First-principles data

r2SCAN on HSE06 geometries run on monoclinic ZrO2, Os_Zr, charge -1, spin 1/2, about C1 symmetry, nucleus: Zr with 7 O at 2.06 to 2.26 Å, 3.19 Å from the atom with the most spin (remark: hardly checked against measurements for such a metal; the isotropic part lacks core polarization; in a test radical the isotropic part was over 25% off the all-electron value) finished: ⁹¹Zr dipolar hyperfine term T (A∥ = a_iso + 2T) = -0.58 MHz
PBEsol on HSE06 geometries run on ordered Hf0.5Zr0.5O2 (Pc), V_Zr-W_Hf associate, polar orthorhombic phase, Hf and Zr in alternate (001) planes, charge -3, spin 1/2, about C1 symmetry, nucleus: Zr with 7 O at 2.03 to 2.26 Å, 3.75 Å from the atom with the most spin (remark: hardly checked against measurements for such a metal; the isotropic part lacks core polarization) finished: ⁹¹Zr dipolar hyperfine term T (A∥ = a_iso + 2T) = -1.04 MHz